| Formula | Symmetry | Functional | Lowest optical phonon frequency at Γ (imaginary shown as negative) [cm⁻¹] |
|---|---|---|---|
| InAlPAs | Pmm2 | PBEsol | 75.76 |
| trigonal Ge2 Pb3 Sn1 | #156 | PET-MAD-S 1.6 (machine-learned potential) | 23.33 |